We ran r2SCAN meta-GGA on tetragonal La2PtO4 (I4/mmm) and found that its ε′(633 nm) is 5.6 and its imaginary relative permittivity (2nk) at 633 nm is 1.2.
We ran r2SCAN meta-GGA on orthorhombic YSc3Au2 (Pmc21) and found that its ε′(633 nm) is -2.0 and its imaginary relative permittivity (2nk) at 633 nm is 16.